formula, symmetry, case, theory, remark, DOS within ~0.2 eV of EF [states/eV per atom]
LiEuBi, P63/mmc, on the lattice of LiBaBi, LDA (VWN), doubtful, 0.742